Calculated properties

The band of the bend of OH bonded to Ta (mixed with the antisymmetric Ta-O stretch of OH bonded to Ta; the 3rd highest in wavenumber of 3 such; one mode per cell) at the reacting site before the step Ta-O-H* + HfCl4 → Ta-O-HfCl3* + HCl (earlier: TaCl5 binds at O-H and loses Cl as HCl, then H2O replaces the grafted group's Cl with OH, releasing HCl (four times)) on α-cristobalite SiO2(101) with 4.9 single silanols per nm² (1.6 nm² cell) was studied in r²SCAN+rVV10 (remark: not checked against measurements), where its infrared intensity (per cell, field normal to the surface) equals 3.6 km/mol.